At the HSE06 level, an As-vacancy defect near the interface of pseudomorphically strained In0.5Al0.5As on In0.5Ga0.5As(001) (9.5 Å into In0.5Ga0.5As from interface 2, local environment 2 Ga + 2 In) (remark: one site in one model; the defect moves or rebonds away from this site) shows a total spin magnetization in charge state -3 of 0.00 μB and a shortest distance between neighboring atoms across the vacancy, Ga-In, charge state -3 of 2.66 Å.

At the ωB97M-V//ωB97X-D3(BJ) level, the gas-phase dissociation MnCp(CO)(CNMe)⁻ → Mn(CO)(CNMe)⁻ + Cp (CNMe: methyl isocyanide) (remark: not checked against measurements; spin-contaminated; a ground state's spin is unsure) shows a 0 K dissociation energy of 3.72 eV.